Simulation summary

- F-covered α-cristobalite SiO2(101), 4.9 F per nm², ligand transfer F* + B(OCH3)3 → OCH3* + BF(OCH3)2, which hands OCH3 to a top Si atom (originally bonded to 3 O and 1 F), 1.63 nm² slab cell: rev-vdW-DF2//r²SCAN+rVV10 (remark: r2SCAN+rVV10 missed its lab check on barriers) reaction barrier with respect to the adsorbed reactant 0.83 eV, ETS − E_separated reactants 0.52 eV, reverse reaction barrier with the products still adsorbed 0.75 eV, max_(i<j) (Ej − Ei) along the reaction path, including desorption 0.83 eV
- m-HfO2(-111) surface with mixed hydroxylation, 2.3 bridging and 2.3 terminal OH per nm², reaction O-SiH2(NHtBu)* + H2O → O-SiH2(OH)* + tBuNH2 (co-reactant's ligand exchange; following O-H* + SiH2(NHtBu)2 → O-SiH2(NHtBu)* + tBuNH2; the grafted Si is bonded to two O of the surface), in-plane supercell area 1.31 nm²: rev-vdW-DF2//r²SCAN+rVV10 (remark: r2SCAN+rVV10 missed its lab check on barriers; a higher saddle may lie on the way; the barrier may be largely the molecule's release from another site) activation energy with respect to the adsorbed reactant 1.89 eV, ETS − E(separated reactants) 0.67 eV
- clean Ge(111)-2×2 with adatoms, reaction Ga(CH3)3(g) → Ga(CH3)2* + CH3* (dissociative adsorption; Ga(CH3)2 goes to the Ge rest atom and CH3 to the Ge adatom) at an adatom and the nearest rest atom (bare Ge and bare Ge), 1.66 nm² cell: HSE06-D3(BJ)//r²SCAN+rVV10 (remark: r2SCAN+rVV10 missed its lab check on barriers) activation energy with respect to the adsorbed reactant 0.32 eV, ETS − E(separated reactants) -0.63 eV, activation energy for the back reaction 1.04 eV, Ea,overall (largest energy increase from any state to a later one) 0.32 eV
- β-Si3N4(0001) with respective NH2 and NH surface densities of 6.0 and 6.0 nm⁻², reaction Al-N-H* + SiH2I2 → Al-N-SiH2I* + HI (next cycle's ligand exchange; following N-H* + AlMe3 → N-AlMe2* + CH4 and then N-AlMe2* + NH3 → N-AlMe(NH2)* + CH4 and then N-AlMe(NH2)* + NH3 → N-Al(NH2)2* + CH4; the grafted Al is bonded to one N and two NH2 of the surface), A_cell = 1.50 nm²: r²SCAN+rVV10 (remark: this method missed its lab check on barriers; a barrierless path may exist; a higher saddle may lie on the way; the saddle covers only a later part of the step) ΔE‡ relative to the adsorbed reactants 0.67 eV, barrier height measured from the separated reactants -1.02 eV, effective activation barrier E_eff (maximum height of any state above any preceding state, desorption included) 1.44 eV
- ScF3(100) (6-fold coordinated site), ligand transfer F* + SiCl2(CH3)2 → Cl* + SiFCl(CH3)2, which hands Cl to a top Sc atom (originally bonded to 6 F), 1.62 nm² slab cell: r²SCAN+rVV10 (remark: this method missed its lab check on barriers; a lower path may exist; other bonds change too; the barrier may be largely the molecule's release from another site; the saddle covers only part of the step) reaction barrier with respect to the adsorbed reactant 0.38 eV, ETS − E_separated reactants -0.60 eV, reverse reaction barrier with the products still adsorbed 0.79 eV
- otherwise clean (11-20)-oriented InN surface, reaction NH3(g) + C2H5* → NH2* + C2H6(g) (exchange with a surface group; the molecule's H atom bonds to the surface group's C atom, and the rest of the molecule stays on the surface) at a surface In atom, neighbouring N atom carrying H, lateral cell area 1.40 nm²: RPBE//r²SCAN+rVV10 (remark: not checked against measurements; the barrier may be largely the molecule's release from another site) activation energy with respect to the adsorbed reactant 1.72 eV, ETS − E(separated reactants) 0.74 eV, reverse activation barrier measured from the adsorbed final state 0.54 eV
- dimer-reconstructed Si(100)-(2×1) surface with each dimer atom capped by one H, etch step (*Si)2SiBr2 + Br(g) → (*Si)SiBr3 + *Si• (Br• breaking the Si-Si back bond; once the site has reacted with 1 HBr), 1.18 nm² slab cell: HSE06-D3(BJ)//r²SCAN+rVV10 (remark: this method missed its lab check on barriers; a barrierless path may exist; a structure isn't fully relaxed; its electronic state is in doubt; semilocal DFT tends to lower or remove radicals' barriers; the path was followed in a higher electronic state) energy barrier from the start of the reaction path -0.05 eV, energy barrier for the back reaction 0.37 eV, Ea,overall (largest rise from any state to a later one) 0.00 eV
- uncovered Pd(111) surface, reaction N2H4 → NH2* + NH2* (dissociative adsorption), in-plane supercell area 1.05 nm²: rev-vdW-DF2//r²SCAN+rVV10 (remark: r2SCAN+rVV10 missed its lab check on barriers; its electronic state is in doubt) activation energy with respect to the adsorbed reactant 0.86 eV, ETS − E(separated reactants) -0.38 eV, activation energy for the back reaction 1.59 eV
- Si0.5Ge0.5 (001) 2x1, clean, fully strained to Si, in-plane strain −2.0%, reaction BH3(g) → BH2* + H* (dissociative adsorption; BH2 goes to the Ge atom and H to the Si atom) at the two atoms of one dimer (bare Si and bare Ge), in-plane supercell area 2.36 nm²: RPBE//r²SCAN+rVV10 (remark: r2SCAN+rVV10 missed its lab check on barriers; one random arrangement of the alloy) activation energy with respect to the adsorbed reactant 0.14 eV, ETS − E(separated reactants) -1.04 eV
- clean (10-10) surface of AlN, reaction Mg(C5H5)2(g) → MgC5H5* + C5H5* (dissociative adsorption; MgC5H5 goes to the Al atom and C5H5 to the N atom) at two top atoms that face each other across a trough (bare Al and bare N), in-plane supercell area 1.23 nm²: r²SCAN+rVV10 (remark: this method missed its lab check on barriers; a higher saddle may lie on the way; a lower path may exist; crowded by its periodic images; the saddle covers only part of the step) activation energy with respect to the adsorbed reactant 3.86 eV, ETS − E(separated reactants) 0.35 eV
- HfF4(100), ligand transfer F* + BCl3 → Cl* + BFCl2, which hands Cl to a top Hf atom (originally bonded to 6 F; already with 1 Cl in place of as many F), 1.52 nm² cell: rev-vdW-DF2//r²SCAN+rVV10 (remark: r2SCAN+rVV10 missed its lab check on barriers; no saddle was found) reaction barrier with respect to the adsorbed reactant 0.37 eV
- amorphous Zn2SiO4, reaction Zn-O + H2 → Zn-H + H-O of one molecule with one Zn-O bond, at the bond with the lowest transition state found: r²SCAN on r²SCAN+rVV10 geometries (remark: barely checked against measurements; a learned potential made the glass; probably about 0.2 eV too low, to judge by coupled cluster on molecules; the search is unsure in glasses with a metal; reducing the cations instead may be far more favourable; the attacked bond doesn't fully break; a higher saddle may lie on the way) transition-state energy above the molecule's lowest state beside the bond 0.28 eV
- clean (110) surface of InSb, reaction H2O(g) → OH* + H* (dissociative adsorption; OH goes to the In atom and H to the Sb atom) at two bonded surface atoms (bare In and bare Sb), in-plane supercell area 1.80 nm²: ωB97M-V//r²SCAN+rVV10 (remark: r2SCAN+rVV10 missed its lab check on barriers) activation energy with respect to the adsorbed reactant 1.82 eV, ETS − E(separated reactants) 1.09 eV, activation energy for the back reaction 0.70 eV
- F-covered monoclinic ZrO2(-111), 18.0 F atoms/nm², ligand transfer F* + SiCl(CH3)3 → Cl* + SiF(CH3)3, which hands Cl to a top Zr atom (originally bonded to 5 F and 3 O), 1.33 nm² slab cell: ωB97M-V//r²SCAN+rVV10 (remark: r2SCAN+rVV10 missed its lab check on barriers; a lower path may exist; the starting site has a lower form; the surface is metastable, as it has a lower form) reaction barrier with respect to the adsorbed reactant 1.11 eV, ETS − E_separated reactants 0.44 eV, reverse reaction barrier with the products still adsorbed 1.10 eV
- Si0.5Ge0.5 (001) 2x1, clean, fully strained to Si, in-plane strain −2.0%, reaction Sn (adatom) + Si (top layer) → Sn (top layer) + Si (adatom) (an adatom's exchange into the top layer), in-plane supercell area 2.36 nm²: RPBE//r²SCAN+rVV10 (remark: not checked against measurements; a structure isn't fully relaxed; one random arrangement of the alloy) reaction barrier 1.53 eV, activation energy for the back reaction 0.88 eV
- bare GaAs(111)B-(2×2), reaction AsH2C(CH3)3(g) → AsHC(CH3)3* + H* (dissociative adsorption) at two atoms of one trimer (bare As and bare As), in-plane supercell area 1.66 nm²: HSE06-D3(BJ)//r²SCAN+rVV10 (remark: r2SCAN+rVV10 missed its lab check on barriers) activation energy with respect to the adsorbed reactant 1.96 eV, ETS − E(separated reactants) 1.33 eV, activation energy for the back reaction 2.06 eV, Ea,overall (largest energy increase from any state to a later one) 1.96 eV
- amorphous La2Si2O7, reaction La-O + NH3 → La-NH2 + H-O of one molecule with one La-O bond, at one 2.43 Å bond picked as typical, with the attacked La bonded to 8 O, and the leaving O to 1 Si and 2 La at angles of 108° and 157° to the bond: r²SCAN+rVV10 (remark: barely checked against measurements; a learned potential made the glass; other bonds change too; probably about 0.2 eV too low, to judge by coupled cluster on molecules; the search is unsure in glasses with a metal; a higher saddle may lie on the way) transition-state energy above the molecule's lowest state beside the bond 0.43 eV
- uncovered Pt(111) surface, reaction MoOCl4 → MoOCl3* + Cl* (dissociative adsorption), in-plane supercell area 1.07 nm²: rev-vdW-DF2//r²SCAN+rVV10 (remark: r2SCAN+rVV10 missed its lab check on barriers; a barrierless path may exist; a higher saddle may lie on the way; its electronic state is in doubt; the path was followed in a higher electronic state; the saddle covers only a later part of the step) energy barrier measured from the start of the path 0.07 eV, ETS − E(separated reactants) -1.97 eV, Ea,overall (largest energy increase from any state to a later one) 0.07 eV